First-principles data

PBEsol run on rock salt GaN with Ca on 8.33% of the cation sites and Zr on 8.33% of the cation sites, stress-free, one quasi-random Ga40Ca4Zr4N48 cell (remark: not checked against measurements) finished: a = 4.386 Å